DFT results

Li₂V₂O₅(SO₄) in No. 9
functional: r2SCAN+U
magnetic moment per atom: 0.00 Bohr magnetons per atom

iron oxide (Fe₂O₃) in No. 15
functional: DFT-PBE
E_form: -1.26 eV per atom
expt.: Fe2O3 (α, R-3c): formation enthalpy = -824.2 kJ/mol (298 K)

harmunite (CaFe₂O₄)
functional: DFT-r2SCAN
largest local moment: 3.84 Bohr magnetons
magnetization: 0.00 T
magnetic energy difference ΔE = E_other − EFM (lowest-energy other order): -151 meV per magnetic atom
expt.: ordered moment = 4 μB (for Fe, 4.2 K)

NdBi in Fm-3m
functional: r2SCAN+rVV10
remark: 4f moments left out
magnetic moment per atom: 0.00 Bohr magnetons per atom

gadolinium copper antimonide (Gd₃Cu₃Sb₄) in No. 220
functional: r2SCAN+rVV10
largest local moment: 7.06 Bohr magnetons
magnetization: 0.37 T
magnetic energy difference ΔE = E_other − EFM (lowest-energy other order): -8 meV per magnetic atom

NaPuF4 in P-6
functional: PET-OMat, harmonic, on a structure that the potential relaxed and DFT didn't
minimum optical mode frequency at Γ from a machine-learning force field (MLFF, imaginary modes negative): -32 cm⁻¹
MLIP highest zone-center phonon frequency without the non-analytical correction: 352 cm⁻¹
lowest phonon frequency at cell-doubling wavevectors from a machine-learning potential (negative if imaginary): -37 cm⁻¹
most negative phonon frequency (MLIP, 0 if no imaginary modes): -37 cm⁻¹
phonon ω_max (MLIP): 356 cm⁻¹

SrBe2P2 in I4/mcm
functional: HSEsol
calculated Eg: 1.50 eV

YScH4Cl2 in Pm
functional: r2SCAN+rVV10
magnetic moment per atom: 0.00 Bohr magnetons per atom

TiMnIr₂ intermetallic in No. 225
functional: DFT-r2SCAN
theoretical density: 13.97 g/cm3
ΔE vs. competing phases: -55 meV/atom
cohesive energy Ec: 6.32 eV per atom
DOS at EF: 0.12 per eV per atom

Al₂VO₄(PO₄) in No. 18
functional: r2SCAN+U
E_form: -2.84 eV per atom

Li₃PSe₄ in No. 31
functional: DFT-PBE
theoretical density: 3.23 g/cm3
cohesive energy Ec: 3.13 eV per atom

potassium strontium molybdenum oxide (KSrMo₂O₆) in No. 119
functional: r2SCAN+U
magnetic moment per atom: 0.00 Bohr magnetons per atom

UAsTe in No. 139
functional: DFT-PBE
theoretical density: 9.70 g/cm3
ΔE vs. competing phases: -23 meV/atom
cohesive energy Ec: 4.58 eV per atom
DOS at EF: 1.39 per eV per atom
expt.: density = 9.836 g/cm³ (UGeTe type, X-ray diffraction)

CsB₃O₅ in No. 43
functional: DFT-r2SCAN
magnetic moment per atom: 0.00 Bohr magnetons per atom

cesium copper oxide (Cs₂CuO₂) in No. 72
functional: DFT-r2SCAN
magnetic moment per atom: 0.00 Bohr magnetons per atom

sodium lithium aluminum hydride (NaLi₂AlH₆) in No. 15
functional: DFT-r2SCAN
magnetic moment per atom: 0.00 Bohr magnetons per atom

LaMgSi2 in I41/amd
functional: DFT-PBE
E_form: -0.58 eV per atom

Pr4MgMn3O12 in P-1
functional: DFT-r2SCAN
theoretical density: 6.69 g/cm3
ΔE vs. competing phases: 1 meV/atom
DOS at EF: 0.06 per eV per atom

MnNbSbO6 in P42nm
functional: r2SCAN+U
magnetic energy difference ΔE = E_other − EFM (lowest-energy other order): -3 meV per magnetic atom

copper bromide (CuBr) in No. 160
functional: rev-vdW-DF2
theoretical density: 5.35 g/cm3
ΔE vs. competing phases: 105 meV/atom
expt.: CuBr (F-43m): density = 5.05 g/cm³

MnSiTeO6 in P312
functional: r2SCAN+U+rVV10
theoretical density: 5.29 g/cm3
ΔE vs. competing phases: 44 meV/atom

FeSbO₄ in No. 13
functional: r2SCAN+U
theoretical density: 5.39 g/cm3
ΔE vs. competing phases: 64 meV/atom
expt.: FeSbO4 (rutile, P42/mnm): density = 6 g/cm³ (powder)

RaSr2Cl6 in Immm
functional: DFT-HSE06
calculated Eg^dir: 6.68 eV

cesium thallium titanium oxide (CsTlTiO₃) in No. 11
functional: HSEsol
E_form: -2.23 eV per atom